Calculated properties

When CaNi3 in R-3m is calculated with GGA-PBEsol, the volume is 13.9 Å³/atom.
When a (10-10)-oriented surface of Mg3PdAl3Ge2 in P-62m (film thickness 11.7 Å) is calculated with WC, the density of states within about 0.2 eV of the Fermi level is 0.304 states/eV per atom.
We ran GGA-PBEsol on Mg3ZnCd2S3Se3 in Cm and found that its mean electron effective mass is 0.16 m_e.
When iodine at the selenium position in GeSe2 in I-42d (site fraction 1/32) is calculated with GGA-PBEsol, the substitution energy is 0.89 eV.
We ran AM05 on rubidium at the cesium position in CsCaN3O6 in R3 (site fraction 1/4) and found that its calculated widest gap near the Fermi level is 2.726 eV and its calculated gap between filled and empty levels is 2.726 eV.
We ran r²SCAN on a neutral copper-site vacancy in MnPdCu4 in F-43m (24 atoms per supercell) and found that its mean outward shift of the defect site's first shell of neighbours is -0.128 Å and its largest shift of a host atom is 0.154 Å.
When Cu2CdSiS2Se2 in P1 is calculated with GGA-PBEsol (remark: doubtful: it relaxed to a cell whose proportions differ from the given one's by over 8%), the mean electron effective mass is 0.11 m_e.
When a (101)-oriented surface of SrMgZn in P4/nmm (film thickness 7.9 Å) is calculated with r²SCAN, the density of states within about 0.2 eV of the Fermi level is 0.737 states/eV per atom.